Computed values

Q: What does r2SCAN meta-GGA give for rhombohedral Ba4Ru3O12 (R-3m)?
A: The volume is 13.7 Å³ per atom.

Q: What does HSE06 hybrid DFT give for cubic Fr2Te (Fm-3m)?
A: The calculated least direct gap is 2.66 eV.

Q: What does r²SCAN+rVV10 give for the (10-1) monoclinic CsRbKAuPb3Sn surface (Pc)?
A: The surface energy is 0.29 J/m².

Q: What does PBEsol+DMFT at 600 K with a fixed double counting give for trigonal Hf2Ti2VMn6Si (P-3m1) (double counting: fixed, bands: pbesol, kelvin: 600)?
A: The magnetic ions' share of the states at the poorer edge of the gap by DMFT, taken as 0 if there is no gap or a wide band sets it is 0.00 %.

Task: estimate the r2SCAN meta-GGA result for orthorhombic BaZn2S3 (Pca21).
Answer: density 4.16 g/cm³, energy above competing phases 35 meV/atom and cohesive energy 3.74 eV/atom

Q: What does r2SCAN meta-GGA give for Ca2La3Ge5 (P21/c)?
A: The density is 5.42 g/cm³, the energy above competing phases is 28 meV/atom, the cohesive energy is 4.40 eV/atom and the states at Fermi level is 0.23 per eV per atom.

Q: What does r2SCAN meta-GGA give for orthorhombic Cd3Cr9S16 (Cmc21)?
A: The largest atomic moment is 2.96 μB, the magnetisation is 0.00 T and the lead of parallel spins over the best other order is -33.9 meV per magnetic atom.

Q: What does r2SCAN meta-GGA give for the (111) cubic Fe3Ni24AlSi4 surface (Pm-3m)?
A: The surface energy is 2.11 J/m².

Task: estimate the r2SCAN meta-GGA result for tetragonal ordered BeTe0.75Se0.25 (P-4m2).
Answer: density 4.87 g/cm³, energy above competing phases 28 meV/atom and cohesive energy 3.62 eV/atom

Task: estimate the r²SCAN+rVV10 result for trigonal Be2Bi3 (P-3m1) (spin polarization neglected).
Answer: formation energy 0.16 eV per atom

Task: estimate the r2SCAN meta-GGA result for the (211) surface of Mo2O3 (Pbcn).
Answer: work function 4.50 eV

Task: estimate the r2SCAN meta-GGA result for Ba2Sc2Te5 (Cmcm).
Answer: magnetic moment 0.00 μB per atom

Task: estimate the diffusion Monte Carlo on cohesion (with LDA's fixed nodes) result for cubic Cs4SiTe4 (P-43m).
Answer: cohesive energy by diffusion Monte Carlo 2.93 eV per atom

Task: estimate the r²SCAN+rVV10 result for triclinic CdBr2Cl3 (P-1).
Answer: formation energy -0.71 eV per atom

Q: What does r2SCAN meta-GGA give for rhombohedral CaFeIn3O4 (R-3m)?
A: The formation energy is -1.60 eV per atom.

Task: estimate the r2SCAN meta-GGA result for hexagonal ZrFe3Si2 (P6/mmm).
Answer: volume 13.5 Å³ per atom